MS0 gives HfZrVN₂ (R3m) a density of electronic states g(E) within roughly 0.2 eV on either side of the Fermi level of 0.450 states/eV per atom. LDA gives V₅Ni (Cmmm) a density of electronic states g(E) within roughly 0.2 eV on either side of the Fermi level of 1.167 states/eV per atom. GGA-PBEsol gives Co₂HfGa (P4/mmm) (-3% biaxial strain in the (001) plane) a density of electronic states g(E) within roughly 0.2 eV on either side of the Fermi level of 0.499 states/eV per atom, an average vF of 3.728 10⁵ m/s, a ΔE vs. the undeformed cell of 14.90 meV/atom and an average in-plane stress (tensile positive) of -7.162 GPa. r2SCAN-L gives IST (In₃SbTe₂) (I4/mmm) a density of electronic states g(E) within roughly 0.2 eV on either side of the Fermi level of 0.354 states/eV per atom. BEEF-vdW gives WTi₃C₄ (P-6m2) a density of electronic states g(E) within roughly 0.2 eV on either side of the Fermi level of 0.926 states/eV per atom. GGA-PBEsol predicts that HfTiFe₄ (F-43m) (remark: doubtful) has a density of electronic states g(E) within roughly 0.2 eV on either side of the Fermi level of 1.018 states/eV per atom, a spin polarization around the Fermi energy of -9.39 %, a shear modulus (VRH average) of 82.86 GPa, a VRH-averaged elastic modulus E of 216.0 GPa, an elastic tensor component C11 of 266.9 GPa and an elastic tensor component C12 of 141.0 GPa. LAK predicts that delafossite PdCoO2 (R-3m) (+0.5% uniaxial strain along [0001]) has a density of electronic states g(E) within roughly 0.2 eV on either side of the Fermi level of 0.126 states/eV per atom. r2SCAN+SOC predicts that BaInAu₂Zn (I-4m2) has a density of electronic states g(E) within roughly 0.2 eV on either side of the Fermi level of 0.493 states/eV per atom.